First-principles data

r2SCAN meta-GGA run on a-InGaZnO4 (low density, 5.24 g/cc), O atom (bonded to 1 In, 1 Ga and 1 Zn; 3.24 Å from the defect) at interstitial H (charge +1; as a hydroxyl; nearest metals Ga at 2.4 Å, Ga at 2.5 Å, Zn at 2.9 Å, Zn at 3.1 Å and Ga at 3.2 Å) (remark: such values missed their lab check; a learned potential made the glass) finished: quadrupole coupling C_Q of ¹⁷O = 5.16 MHz, field-gradient asymmetry η = 0.39